{"formula": "orthorhombic Mo1 Si4 Ti3", "sg": "Pmm2, No. 25", "xc": "hybrid DFT (HSE06)", "D(E) averaged from about 0.2 eV below to about 0.2 eV above EF [states/eV per atom]": 0.321}